At the WC level, LiBeAs [P4/nmm] (+1% uniaxial strain along [100]) shows an effective mass of electrons of 0.30 m_0.
According to MACE-MPA-0 (machine-learned potential), TaBiPb2O6 [Fm-3m] has a volume of 16.0 Å³ per atom.
At the GFN1-xTB (tight binding) level, Ga4SnCdO8 [F-43m] shows a stiffness matrix element C11 of 108.5 GPa, a stiffness matrix element C12 of 96.36 GPa and a stiffness matrix element C44 of -44.77 GPa.
According to r²SCAN, MoCrN2 [P3m1] (P3m1-type order, 19% pairs of dissimilar atoms) (remark: doubtful: it includes the strain energy of another functional's geometry) has a relative energy taking the P3m1 atomic ordering with 12% unlike-species pairs as zero of 16.77 meV per atom.
At the r²SCAN level, BaHfV2O7 [Imma] shows a calculated density of 6.575 g/cm³, a mean nearest-neighbor separation of 1.977 angstrom, an a-axis lattice constant of 6.917 angstrom, a lattice constant b of 7.314 angstrom, a unit-cell edge length c of 10.58 angstrom and a V-site bond length averaged over the 6 nearest neighbours of 1.981 angstrom.
At the PET-OMAD-S (machine-learned potential) level, PtHfGe2 [Pmn2_1] shows a volume of 17.5 Å³ per atom.
According to PBE+D3(BJ), W2Mo2S3Se5 [Cm] (remark: doubtful) has an effective mass of electrons of 0.52 m_0.
At the PBEsol level, β′-RuNb (uniaxial strain ε = +0.5% along [110]) shows a D(E) averaged from about 0.2 eV below to about 0.2 eV above EF of 1.156 states/eV per atom, a Fermi-surface average of vF of 4.661 10⁵ m/s, an elastic strain energy of 0.121 meV per atom and a stress along the uniaxial loading direction (positive for tension) of 0.848 GPa.
At the LDA level, ordered Si0.5Sn0.5 [Fm-3m] shows a D(E) averaged from about 0.2 eV below to about 0.2 eV above EF of 0.494 states/eV per atom, a Fermi-surface average of vF of 13.34 10⁵ m/s and an E − E(Pmm2) of 201.1 meV per atom.
According to PBEsol, rocksalt TiC [Fm-3m] (12 GPa) has a D(E) averaged from about 0.2 eV below to about 0.2 eV above EF of 0.146 states/eV per atom.
According to LDA, CuBa2HgO4 [P4/mmm] ((001) in-plane biaxial strain of -1.5%) has a calculated band gap of 0.00 eV.
According to PBE, VTa3S10 [Pmm2] (1 GPa) has a volume of 21.8 Å³ per atom.